CaN6 (space group Fddd, orthorhombic), Se_N defect (3-fold site), 2.08% Se doping / DFT-HSE06 / computed width of the largest electronic gap close to E_F: 2.224 eV / computed energy separation between the highest filled and lowest empty states: 2.224 eV / total spin magnetic moment of the cell: 1 Bohr magnetons / highest spin moment of any atom: 0.201 Bohr magnetons
CaSeO3 (calcium selenite) (space group P2_1/c, monoclinic), P_O defect (site 2 of 3), site fraction 1/24 / r2SCAN+rVV10 / computed width of the largest electronic gap close to E_F: 1.917 eV / computed energy separation between the highest filled and lowest empty states: 1.425 eV
LaSbO4 (lanthanum orthoantimonate) (space group C2/c, monoclinic), F_O defect (4-fold site), site fraction 1/16 / HISS / computed width of the largest electronic gap close to E_F: 2.188 eV / computed energy separation between the highest filled and lowest empty states: 1.689 eV / total spin magnetic moment of the cell: 1 Bohr magnetons / highest spin moment of any atom: 0.176 Bohr magnetons
Li2TlI3 (space group P-4m2) / rev-vdW-DF2 / computed width of the largest electronic gap close to E_F: 2.813 eV / computed energy separation between the highest filled and lowest empty states: 2.813 eV
CoAl2S4 (space group I41/amd), Hg substituting for Al, 1 in 8 / HISS (remark: not the ground state; doubtful: the moment doesn't fit the electron count, so bands are partly filled on this k-mesh) / computed width of the largest electronic gap close to E_F: 1.312 eV / computed energy separation between the highest filled and lowest empty states: 0.000 eV / total spin magnetic moment of the cell: 12 Bohr magnetons / highest spin moment of any atom: 2.613 Bohr magnetons
MgCdZn2S4 (space group I-42m) / DFT-HSE06 / computed width of the largest electronic gap close to E_F: 3.176 eV / computed energy separation between the highest filled and lowest empty states: 3.176 eV
Cs2ThBr5I (space group I4mm), neutral I interstitial, 36-atom cell / DD-RSH-CAM / computed width of the largest electronic gap close to E_F: 3.274 eV / computed energy separation between the highest filled and lowest empty states: 2.651 eV / total spin magnetic moment of the cell: 1 Bohr magnetons / highest spin moment of any atom: 0.733 Bohr magnetons
Cd4Zn4Se7Te (space group P3m1), Ga substituting for Cd (site 3 of 4), 1 in 12 / DFT-HSE06 / computed width of the largest electronic gap close to E_F: 1.242 eV / computed energy separation between the highest filled and lowest empty states: 0.000 eV
SiTe2 (silicon ditelluride), Al_Si defect in a sheet, site fraction 1/8 / DFT-HSE06 / computed width of the largest electronic gap close to E_F: 1.890 eV / computed energy separation between the highest filled and lowest empty states: 0.000 eV
NaBH3 (space group P-1, triclinic) / DFT-r2SCAN / computed width of the largest electronic gap close to E_F: 5.215 eV / computed energy separation between the highest filled and lowest empty states: 5.215 eV
ordered CuGa0.5Al0.5SSe (space group C2, monoclinic), Ag_Cu defect (site 2 of 2), site fraction 1/10 / DFT-HSE06 / computed width of the largest electronic gap close to E_F: 2.143 eV / computed energy separation between the highest filled and lowest empty states: 2.143 eV
Cs4Sb2O5 (space group Cm, monoclinic) / DD-RSH-CAM / computed width of the largest electronic gap close to E_F: 5.333 eV / computed energy separation between the highest filled and lowest empty states: 5.333 eV
MnSb2S4 (space group P-1, triclinic), Se_S defect (site 4 of 4), site fraction 1/16 / DFT (LDA) (remark: not the ground state) / computed width of the largest electronic gap close to E_F: 0.325 eV / computed energy separation between the highest filled and lowest empty states: 0.325 eV [experiment: undoped MnSb2S4 (phase not stated): band gap 1.0 eV (600 to 750 K, thermal gap, electrical conductivity)]
Rb2LiInF6 (space group Fm-3m, cubic), Sr_Rb defect, site fraction 1/8 / DFT-HSE06 (remark: doubtful: the moment doesn't fit the electron count, so bands are partly filled on this k-mesh) / computed width of the largest electronic gap close to E_F: 7.144 eV / computed energy separation between the highest filled and lowest empty states: 0.000 eV / total spin magnetic moment of the cell: 0.750 Bohr magnetons / highest spin moment of any atom: 0.036 Bohr magnetons
Cd4Zn2STe5 (space group P1), Mg substituting for Zn (site 1 of 2), 1 in 6 / PBEsol+D3(BJ) / computed width of the largest electronic gap close to E_F: 0.740 eV / computed energy separation between the highest filled and lowest empty states: 0.740 eV
CsNa2TaS4 (space group I-42m, tetragonal), Cd_Na defect, site fraction 1/8 / DFT-HSE06 / computed width of the largest electronic gap close to E_F: 2.439 eV / computed energy separation between the highest filled and lowest empty states: 0.461 eV / total spin magnetic moment of the cell: 1 Bohr magnetons / highest spin moment of any atom: 0.240 Bohr magnetons